DFT results

When the band of the O-H stretch of hydrogen-bonded OH bonded to Si (the lower in wavenumber of 2 such; one mode per cell) at the reacting site before the step O-H* + SiH3(NiPr2) → O-SiH3* + HNiPr2 on amorphous SiO2 with a surface OH density of 4.1 nm⁻² (in-plane cell area of 1.5 nm²) is calculated with GGA-PBEsol (remark: not checked against measurements; one small patch, and a learned potential made the glass), the per-cell infrared absorption intensity for light polarized normal to the surface is 21 km/mol.
When the band of the symmetric N-H stretch of NH2 bonded to Ge (one mode per cell) at the reacting site after the step NH3(g) → NH2* + H* (at the two atoms of one dimer (bare Ge and bare Ge)) on Si(001)-(2×1) surface terminated with hydrogen except at the reaction site (in-plane cell area of 2.4 nm²) is calculated with GGA-PBEsol (remark: not checked against measurements; the product may have lower forms), the per-cell infrared absorption intensity for light polarized normal to the surface is 2.9 km/mol.
We ran GGA-PBEsol on the band of the Si-N stretch of NH2 bonded to Si (mixed with the motion of the slab's own bonds; 2 modes per cell) at the reacting site before the step N-H* + SiMe2(NMe2)2 → N-SiMe2(NMe2)* + HNMe2 on NH2/NH-terminated β-Si3N4(0001) (6.0 NH2 nm⁻², 6.0 NH nm⁻²) (in-plane cell area of 1.5 nm²) (remark: not checked against measurements) and found that its per-cell infrared absorption intensity for light polarized normal to the surface is 21 km/mol.
When the band of the umbrella of SiH3 bonded to O (one mode per cell) at the reacting site after the step O-H* + SiH3(NSi2H6) → O-SiH3* + disilazane on hydroxylated α-Al2O3(0001) slab bearing 15.3 bridging OH per square nanometer of surface (in-plane cell area of 1.4 nm²) is calculated with GGA-PBEsol (remark: not checked against measurements; the product may have lower forms), the per-cell infrared absorption intensity for light polarized normal to the surface is 87 km/mol.
We ran rev-vdW-DF2 on the band of the wag of AsH2 bonded to Ge (one mode per cell) at the reacting site after the step AsH3(g) + H* → AsH2* + H2(g) (at a surface Ge atom) on H-covered Ge(111) (1.2 nm² cell) (remark: not checked against measurements; the product may have lower forms) and found that its per-cell infrared absorption intensity for light polarized normal to the surface is 2.6 km/mol.
When the band of the wag of OH2 bonded to Al (the higher in wavenumber of 2 such; 2 modes per cell) on AlN(0001) slab with its topmost Al atoms present as 75% Al–OH and 25% Al–H2O (in-plane cell area of 1.0 nm²) is calculated with rev-vdW-DF2 (remark: not checked against measurements; the slab has an unscreened polarization field), the per-cell infrared absorption intensity for light polarized normal to the surface is 240 km/mol.
We ran GGA-PBEsol on the band of the bend of OH bonded to Ga (one mode per cell) at the reacting site after the step H2O(g) → OH* + H* (at an adatom and the nearest rest atom (bare Ga and bare Ga)) on clean GaN(0001)-2×2 with Ga adatoms (in-plane cell area of 1.0 nm²) (remark: not checked against measurements; the product may have lower forms) and found that its per-cell infrared absorption intensity for light polarized normal to the surface is 24 km/mol.
When the band of the Si-H stretch of SiH bonded to two Ge and Si (one mode per cell) at the reacting site after the step Si2H6(g) → Si2H5* + H* (at the two atoms of one dimer (bare Si and bare Si)) on clean Si0.25Ge0.75(001)-2×1 (in-plane cell area of 2.5 nm²) is calculated with GGA-PBEsol (remark: not checked against measurements; the product may have lower forms), the per-cell infrared absorption intensity for light polarized normal to the surface is 8.8 km/mol.